{"formula": "NbCl6⁻ (aq)", "case": "singlet state, octahedral geometry", "xc": "ωB97M-V/SMD//B3LYP-D4 with no outer waters", "bond order between niobium and chlorine from Wiberg analysis": 0.83}